First-principles data

crystal  symmetry  system  functional  remark  result
Cd5HgSSe5  R3  -  Stillinger-Weber (force field)  -  shear modulus (Hill average) 30.35 GPa; Young's modulus (Hill average) 76.76 GPa; elastic constant C11 96.65 GPa; elastic constant C12 35.36 GPa; elastic constant C13 31.12 GPa; elastic constant C33 100.9 GPa
Ge2PbSeTe2  #139  -  PET-OMat-S (machine-learned potential)  -  volume 28 Å³/atom
CuGaPd2  #123  -  DFT (PBEsol)  -  formation energy -0.5 eV/atom
NaBrF2  R-3m  -  DFT (PBEsol)  -  static dielectric constant 6
Mg2ScSbN4  Pmn21  -  DFT (r2SCAN)  doubtful  hole mass (harmonic mean over directions) 1.869 m_e
Mo3Nb3W2  #71  (001)-plane biaxial strain: +1%  DFT (r2SCAN)  -  longest distance from Nb to its first shell of neighbours 3.234 Å; strain normal to the (001) plane -0.914 %
ordered Si0.5Ge0.375Sn0.125  #25  -  GW (G0W0@PBE)  -  calculated smallest direct gap 0.868 eV
BaSbH  P1  +1.5% biaxial strain in the (010) plane  DFT (r2SCAN)  -  calculated band gap 0.5 eV
C3Fe6N2  #166  using the Al6C3N2 cell parameters  DFT (r2SCAN)  -  elastic constant C13 68.99 GPa; elastic constant C33 162.6 GPa; elastic constant C44 47.53 GPa; largest spin moment on one atom 3.412 μB; Poisson's ratio (Hill average) 0.306; longitudinal speed of sound in a polycrystal 5.550 km/s
Ca2MnO6Sb  #12  -  DFT (PBEsol)  not the ground state  elastic Debye temperature 529.0 K
ordered In0.5Ga0.5As  #156  -  BEEF-vdW  without LO-TO splitting  highest zone-center phonon frequency 232 cm-1
KHBr2  R-3m  -  HISS  -  elastic constant C13 8.72 GPa; elastic constant C33 20.52 GPa; elastic constant C44 1.22 GPa; Poisson's ratio (Hill average) 0.412; longitudinal speed of sound in a polycrystal 2.321 km/s; transverse speed of sound in a polycrystal 0.896 km/s
Cr3Re2W6  #12  -  PET-OMat-S (machine-learned potential)  -  lowest optical phonon at the zone centre (negative if imaginary) 55.83 cm⁻¹
BaMnOsO6  P312  -1.5% biaxial strain in the (0001) plane  r2SCAN-L  -  calculated band gap 0.0 eV
ordered Cd2Mg0.5Hg0.5BeTe4  #44  [001]–[010] shear strain: +2.4%  hybrid DFT (HSE06)  -  calculated band gap 1.7 eV
tritin tetroxide  #14  -  rVV10  -  calculated smallest direct gap 2.336 eV